DFT results

Task: estimate the HSE result for a complex of a titanium-on-silicon substitution and a carbon-site vacancy in 4H-SiC (4H polytype, charge +1, spin 1/2, on the hexagonal site of C and the quasi-cubic site of Si, about Cs symmetry, nucleus: Si with 3 C at 1.86 to 1.87 Å, 2.82 Å from the atom with the most spin).
Answer: net spin on the atom (in its Voronoi cell) 0.171 electrons, net s spin on the atom (in its PAW sphere) 0.009 electrons, net p spin on the atom (in its PAW sphere) 0.061 electrons and net d spin on the atom (in its PAW sphere) 0.006 electrons

Q: What does PBEsol on HSE06 geometries give for a complex of a substitutional gold dopant and a substitutional nitrogen dopant in Si (charge -1, spin 1/2, about Cs symmetry, nucleus: Si with 4 Si at 2.36 Å, 5.87 Å from the atom with the most spin, mean of 2 alike)?
A: The net spin on the atom (in its Voronoi cell) is 0.015 electrons.

Task: estimate the r2SCAN on HSE06 geometries result for a complex of a carbon-on-oxygen substitution and an oxygen-site vacancy in monoclinic HfO2 (charge -1, spin 1/2, on the O site with 4 Hf at a mean 2.20 Å and the O site with 3 Hf at a mean 2.08 Å, about C1 symmetry, nucleus: Hf with 6 O at 2.03 to 2.24 Å, with the most spin).
Answer: net spin on the atom (in its Voronoi cell) 0.323 electrons

Task: estimate the HSE result for a complex of a zirconium-on-silicon substitution and hydrogen at an interstitial site in low quartz (SiO2) (charge 0, spin 1/2, about C1 symmetry, nucleus: Si with 4 O at 1.61 to 1.67 Å, 3.14 Å from the atom with the most spin) (remark: this charge is never the stable one).
Answer: net spin on the atom (in its Voronoi cell) 0.077 electrons, net s spin on the atom (in its PAW sphere) 0.001 electrons, net p spin on the atom (in its PAW sphere) 0.008 electrons and net d spin on the atom (in its PAW sphere) 0.009 electrons